{"compound": "TaNiSi", "space_group": "F-43m", "system": "+2% biaxial strain in the (001) plane, other dimensions held", "method": "HISS", "near-Fermi-level density of states (DOS, window half-width ≈ 0.2 eV) [states/eV per atom]": 0.462, "mean Fermi speed [10⁵ m/s]": 5.546, "E(ε) − E(0) [meV/atom]": 16.45, "average in-plane stress (tensile positive) [GPa]": 8.662}
{"compound": "AlIrRhZn", "space_group": "F-43m", "method": "r2SCAN-L", "average volume per atom [Å3/atom]": 13.6}
{"compound": "MgCdSi2P4", "space_group": "I-4", "system": "+2.4% biaxial strain in the (001) plane, other dimensions held", "method": "PET-MAD-S 1.6 (machine-learned potential)", "E(ε) − E(0) [meV/atom]": 12.64, "average in-plane stress (tensile positive) [GPa]": 3.778}
{"compound": "Cu2O5S2Sc2Sr3", "space_group": "I4/mmm", "system": "fixed Sr3Sc2Cu2O5Se2 cell", "measured": "Cu2O5S2Sc2Sr3 (I4/mmm): band gap 3.14 eV (undoped)", "method": "r2SCAN", "calculated band gap [eV]": 1.94}